DFT results

According to detailed balance with unit sticking on r²SCAN+rVV10//rev-vdW-DF2, SiI$_{2}$ on the Mo/Si-terminated (110) surface of tetragonal MoSi$_{2}$ (remark: the same calculation in rev-vdW-DF2 missed its lab check on binding energies; some starts fell apart, so it may be short-lived) has a desorption rate constant at 200 °C, log10(k/s⁻¹) of -19.0, a desorption rate constant at 300 °C, log10(k/s⁻¹) of -12.7 and a desorption rate constant at 400 °C, log10(k/s⁻¹) of -8.4.
According to detailed balance with unit sticking on optB88-vdW//rev-vdW-DF2, HBr adsorbed on Al-terminated D023-ZrAl$_{3}$(110) (remark: the same calculation in rev-vdW-DF2 missed its lab check on binding energies) has a desorption rate constant at 200 °C, log10(k/s⁻¹) of 11.0, a desorption rate constant at 300 °C, log10(k/s⁻¹) of 11.5 and a desorption rate constant at 400 °C, log10(k/s⁻¹) of 11.9.
At the detailed balance with unit sticking on r²SCAN+rVV10//rev-vdW-DF2 level, BH$_{2}$OC(CH$_{3}$)(CHC(CH$_{3}$)(O)) adsorbed on the Rh (100) facet (remark: the same calculation in rev-vdW-DF2 missed its lab check on binding energies; a lower, chelated state may have been missed; some starts fell apart, so it may be short-lived) shows a desorption rate constant at 200 °C, log10(k/s⁻¹) of -11.4, a desorption rate constant at 300 °C, log10(k/s⁻¹) of -6.1 and a desorption rate constant at 400 °C, log10(k/s⁻¹) of -2.5.
At the detailed balance with unit sticking on optB88-vdW//rev-vdW-DF2 level, surface-bound Cl atom on Al-terminated NiAl(100) (remark: the same calculation in rev-vdW-DF2 missed its lab check on binding energies) shows a desorption rate constant at 200 °C, log10(k/s⁻¹) of -31.3, a desorption rate constant at 300 °C, log10(k/s⁻¹) of -23.4 and a desorption rate constant at 400 °C, log10(k/s⁻¹) of -17.8.
At the detailed balance with unit sticking on RPBE//rev-vdW-DF2 level, Al(N(CH3)2)I2 adsorbed on Al/Cu-terminated θ-CuAl2(101) (remark: the same calculation in rev-vdW-DF2 missed its lab check on binding energies) shows a desorption rate constant at 200 °C, log10(k/s⁻¹) of 9.2, a desorption rate constant at 300 °C, log10(k/s⁻¹) of 10.8 and a desorption rate constant at 400 °C, log10(k/s⁻¹) of 11.8.
At the detailed balance with unit sticking on optB88-vdW//rev-vdW-DF2 level, CH$_{2}$CHCHCCH$_{2}$ adsorbed on Al/Cu-terminated η2-CuAl (001) (b < c < a axis convention) (remark: the same calculation in rev-vdW-DF2 missed its lab check on binding energies) shows a desorption rate constant at 200 °C, log10(k/s⁻¹) of -8.7, a desorption rate constant at 300 °C, log10(k/s⁻¹) of -3.8 and a desorption rate constant at 400 °C, log10(k/s⁻¹) of -0.4.
According to detailed balance with unit sticking on rev-vdW-DF2, the AlHF$_{2}$/Pt(111) adsorption system (remark: this method missed its lab check on binding energies) has a desorption rate constant at 200 °C, log10(k/s⁻¹) of 6.7, a desorption rate constant at 300 °C, log10(k/s⁻¹) of 8.2 and a desorption rate constant at 400 °C, log10(k/s⁻¹) of 9.2.
According to detailed balance with unit sticking on optB88-vdW//rev-vdW-DF2, AlH(CH3)Cl adsorbed on Al-terminated Ni2Al3(10-11) (remark: the same calculation in rev-vdW-DF2 missed its lab check on binding energies) has a desorption rate constant at 200 °C, log10(k/s⁻¹) of -6.7, a desorption rate constant at 300 °C, log10(k/s⁻¹) of -2.5 and a desorption rate constant at 400 °C, log10(k/s⁻¹) of 0.4.